dielectric-dependent range-separated hybrid r2SCAN run on Ni substitutional at the W site of freestanding single-layer 2H-WS2 (remark: a charge is only barely stable; such values missed their lab check) finished: E(−/2−) - E_VBM = 2.93 eV, E_CBM - E(−/2−) = 0.00 eV, ε(-1/-2) − E_vac = -3.50 eV
r2SCAN run on substitutional nitrogen impurity (N_O) in amorphous In-Ga-Zn-O of composition In:Ga:Zn = 3:1:1, oxygen position formerly bound to one gallium (1.87 Å) and three indium atoms (2.18, 2.25, 2.30 Å) (remark: a learned potential made the glass; not checked against measurements, and a related check on crystals missed; one site in one model) finished: E(+/−) - E_VBM = 0.31 eV
HISS run on 4H-SiC, Ir interstitial, total magnetic moment 0 μB for q = +1 and 1 μB for q = 0 (remark: this method missed its lab check) finished: E(+/0) - E_VBM = 2.12 eV, E_CBM - E(+/0) = 1.56 eV
HSE06 run on zinc-blende Ge0.5Si0.5 [F-43m, cubic], substitutional Li on the Ge site (remark: not converged with the cell's size; may be too deep) finished: E(−/2−) - E_VBM = 0.77 eV, E_CBM - E(−/2−) = 0.32 eV
DD-RSH-CAM run on α-Si3N4 [P31c, trigonal], substitutional Se on the N site, Wyckoff 6c, CN = 3 (Si), d_avg = 1.73 Å (remark: a charge may not be stable; the carriers may be the host's own; this method missed its lab check) finished: E(3−/4−) - E_VBM = 6.95 eV, E_CBM - E(3−/4−) = 0.30 eV
r2SCAN with HSE06 band edges run on baddeleyite-type HfO2, W interstitial (remark: a lower state may be missing; spin-orbit coupling matters here, and is left out; less sure for a partly filled d or f shell; an unsure finite-size correction; the host's gap may be too narrow) finished: E(6+/5+) - E_VBM = 0.96 eV, E_CBM - E(6+/5+) = 4.72 eV, E(3+/2+) - E_VBM = 3.03 eV, E_CBM - E(3+/2+) = 2.66 eV
dielectric-dependent range-separated hybrid r2SCAN run on chromium atom replacing hafnium in a free-standing 1T-HfS2 monolayer (remark: depends on the cell's size; the defect holds the carrier little better than the perfect sheet does; such values missed their lab check) finished: E(2+/+) - E_VBM = -0.07 eV, E_CBM - E(2+/+) = 3.12 eV, ε(+2/+1) − E_vac = -7.56 eV
DD-PBE0 on r2SCAN geometries run on isolated Ru atom dissolved in a-SiOC (9% C, no H), averaged over the lowest-energy site in each cell (remark: not checked against measurements; the glass is a bond-switching model) finished: E(0/−) - E_VBM = 5.39 eV
DD-RSH-CAM run on Si2ON2 [Cmc21], Sb on Si's site (remark: a charge may not be stable; the carriers may be the host's own; the host's gap may be too wide; this method missed its lab check) finished: E(3−/4−) - E_VBM = 7.48 eV, E_CBM - E(3−/4−) = 0.63 eV
rev-vdW-DF2 run on Cu substitutional at the Mo site of freestanding single-layer 2H-MoS2 (remark: such values missed their lab check) finished: E(+/0) - E_VBM = 0.32 eV, E_CBM - E(+/0) = 1.40 eV, ε(+1/0) − E_vac = -5.84 eV, E(0/−) - E_VBM = 1.05 eV, E_CBM - E(0/−) = 0.68 eV, ε(0/-1) − E_vac = -5.11 eV
G₀W₀@r2SCAN + r2SCAN+rVV10 relaxation energies run on GeAsSe [Pnna], interstitial Si (remark: a lower state may be missing; not converged with the cell's size; not checked against measurements) finished: E(2+/+) - E_VBM = 0.77 eV
DD-r2SCAN run on zinc-blende GaAs [F-43m], As on Ga's site next to a vacancy of Ga, in its lowest form at each charge finished: E(0/−) - E_VBM = 0.33 eV, pressure coefficient of the (0/-1) transition level relative to the valence band maximum = -10 meV/GPa, rate of change with pressure of EC − ET for the (0/-1) level = 124 meV/GPa
DD-r2SCAN run on α-Al2O3 [R-3c], Cd on Al's site, net spin 2 μB at charge +1 and 1 μB at charge 0 finished: E(+/0) - E_VBM = 1.61 eV, E_CBM - E(+/0) = 8.54 eV
r2SCAN with HSE06 band edges run on corundum-type Ga2O3, substitutional W on the Ga site (remark: spin-orbit coupling matters here, and is left out; less sure for a partly filled d or f shell; the host's gap may be too narrow) finished: E(3+/2+) - E_VBM = 2.86 eV, E_CBM - E(3+/2+) = 1.77 eV, E(2+/+) - E_VBM = 3.42 eV, E_CBM - E(2+/+) = 1.22 eV, E(+/0) - E_VBM = 4.21 eV, E_CBM - E(+/0) = 0.43 eV
HSE06 run on Sb_Ge in a puckered GeS single layer without substrate (remark: such values missed their lab check) finished: E(+/0) - E_VBM = 1.40 eV, E_CBM - E(+/0) = 1.06 eV, ε(+1/0) − E_vac = -4.20 eV, E(0/−) - E_VBM = 1.69 eV, E_CBM - E(0/−) = 0.77 eV, ε(0/-1) − E_vac = -3.90 eV
r2SCAN run on GaN, complex formed by substitutional Cd on the Ga site and substitutional Si on the Ga site, total magnetic moment 1 μB for q = +1 and 0 μB for q = 0 (remark: one charge would lose its carrier to a band; depends on the cell's size; this method missed its lab check) finished: E(+/0) - E_VBM = -0.12 eV, E_CBM - E(+/0) = 2.48 eV
r2SCAN+rVV10 with HSE06 band edges run on InP, substitutional vanadium on the In site (remark: less sure for a partly filled d or f shell; a charge may not be stable; this method missed its lab check) finished: E(+/0) - E_VBM = 0.07 eV, E_CBM - E(+/0) = 1.35 eV
rev-vdW-DF2 run on V-on-W substitutional defect in freestanding 1L-WSe2 (2H, biaxial strain ε = +2%) (remark: such values missed their lab check) finished: E(0/−) - E_VBM = 0.46 eV, E_CBM - E(0/−) = 0.91 eV, ε(0/-1) − E_vac = -4.95 eV
DD-RSH-CAM run on GaP, substitutional Sn on the P site (remark: this method missed its lab check) finished: E(+/0) - E_VBM = 0.37 eV, E_CBM - E(+/0) = 1.95 eV, E(0/−) - E_VBM = 0.81 eV, E_CBM - E(0/−) = 1.50 eV [experiment: GaP (F-43m): defect level below the conduction band = 0.072 eV (for Sn, donor); GaP (zincblende, F-43m): defect level below the conduction band = 65 meV (for Sn, donor)]
r2SCAN with HSE06 band edges run on Si, substitutional Ta (remark: spin-orbit coupling matters here, and is left out; less sure for a partly filled d or f shell) finished: E(+/0) - E_VBM = 0.35 eV, E_CBM - E(+/0) = 0.79 eV, E(0/−) - E_VBM = 0.85 eV, E_CBM - E(0/−) = 0.29 eV [experiment: Si (Fd-3m): defect level above the valence band = 0.58 eV (for Ta, donor), defect level below the conduction band = 0.43 eV (for Ta, donor), defect level below the conduction band = 0.22 eV (for Ta, acceptor)]
DD-RSH-CAM run on MgAl2O4 spinel, substitutional N on the O site (remark: the host's gap may be too wide; this method missed its lab check) finished: E(2+/+) - E_VBM = 2.76 eV, E_CBM - E(2+/+) = 6.48 eV, E(+/0) - E_VBM = 3.17 eV, E_CBM - E(+/0) = 6.06 eV, E(0/−) - E_VBM = 4.27 eV, E_CBM - E(0/−) = 4.96 eV
HSE06 run on hexagonal BN, substitutional Zr on the B site (remark: less sure for a partly filled d or f shell; the host's gap may be too narrow; this method missed its lab check) finished: E(+/0) - E_VBM = 3.69 eV, E_CBM - E(+/0) = 1.83 eV, E(0/−) - E_VBM = 4.55 eV, E_CBM - E(0/−) = 0.96 eV
DD-PBE0 on r2SCAN geometries run on interstitial Cu in organosilicate glass (SiCOH) with a CH3/Si ratio of 2/3, averaged over the lowest-energy site in each cell (remark: not checked against measurements; the glass is a bond-switching model) finished: E(2+/+) - E_VBM = 2.65 eV, E(+/−) - E_VBM = 6.76 eV
HSE06 run on Rh substitutional at the Mo site of freestanding single-layer 2H-MoTe2 (remark: such values missed their lab check) finished: E(0/−) - E_VBM = 1.03 eV, E_CBM - E(0/−) = 0.54 eV, ε(0/-1) − E_vac = -4.19 eV